DFT results

Within r2SCAN-D4//ωB97X-D3(BJ), the reactant complex of the gas-phase protolysis Ta(CH3)2Cl2I + HI → Ta(CH3)Cl2I2 + CH4 (singlet) (remark: not checked against measurements) is found to have an enthalpy relative to the separated reactants at 298 K of -7.2 kJ/mol. the post-reactive complex in the gas-phase abstraction reaction of O atoms with Al(C<sub>2</sub>H<sub>5</sub>)<sub>3</sub> to give Al(CH<sub>3</sub>CH)(C<sub>2</sub>H<sub>5</sub>)<sub>2</sub> and OH (triplet state) was studied in r2SCAN-D4//ωB97X-D3(BJ) (remark: not checked against measurements), where its enthalpy relative to the separated reactants at 298 K equals -332.4 kJ/mol. the reactant complex of the gas-phase ligand exchange Cu(iPr-amd) + BCl3 → CuCl + BCl2N(C(CH3)(NCH(CH3)2))(CH(CH3)2) (singlet; iPr-amd: N,N'-diisopropylacetamidinate) was studied in PW6B95-D3(BJ)//ωB97X-D3(BJ) (remark: not checked against measurements), where its enthalpy relative to the separated reactants at 298 K equals -99.9 kJ/mol. the post-reaction complex of the gas-phase protolysis NbHF<sub>4</sub> + H<sub>2</sub> → NbH<sub>2</sub>F<sub>3</sub> + HF (spin multiplicity 1) was studied in r2SCAN-D4//ωB97X-D3(BJ) (remark: not checked against measurements), where its enthalpy relative to the separated reactants at 298 K equals 146.3 kJ/mol. the reactant complex of the gas-phase protolysis SiH(N(CH3)2)3 + HCOOH → Si(N(CH3)2)3(OCHO) + H2 (singlet) was studied in r2SCAN-D4//ωB97X-D3(BJ) (remark: not checked against measurements), where its enthalpy relative to the separated reactants at 298 K equals -45.3 kJ/mol. Within r2SCAN-D4//ωB97X-D3(BJ), the IrH(CO)<sub>4</sub>···NH<sub>2</sub> pre-reaction complex for gas-phase abstraction leading to Ir(CO)<sub>4</sub> + NH<sub>3</sub> (doublet state) (remark: not checked against measurements; strong spin-orbit coupling is left out) is found to have an enthalpy relative to the separated reactants at 298 K of -9.0 kJ/mol. Within ωB97M-V//ωB97X-D3(BJ), the exit-channel complex of the gas-phase GeCl<sub>2</sub>(CH<sub>3</sub>)<sub>2</sub> + Al(CH<sub>3</sub>)<sub>3</sub> → GeCl(CH<sub>3</sub>)<sub>3</sub> + Al(CH<sub>3</sub>)<sub>2</sub>Cl ligand exchange (spin multiplicity 1) (remark: not checked against measurements) is found to have an enthalpy relative to the separated reactants at 298 K of -141.4 kJ/mol. the product complex of the gas-phase abstraction SiH(N(CH3)2)3 + F → SiH(N(CH2)(CH3))(N(CH3)2)2 + HF (doublet state) was studied in r2SCAN-D4//ωB97X-D3(BJ) (remark: not checked against measurements), where its enthalpy relative to the separated reactants at 298 K equals -234.9 kJ/mol.